compound	space group	case	method	calculated band-gap energy [eV]	lab value
CuGaSnSe4	I-4	lattice parameters set to CuAlSnSe4 values	TASK	1.15	unstrained CuGaSnSe4 (tetragonal): band gap 1.42 eV
ordered Ba0.25Ca0.75O	Cmmm	lattice parameters set to BaSr3O4 values	PBEsol+D3(BJ)	2.79	-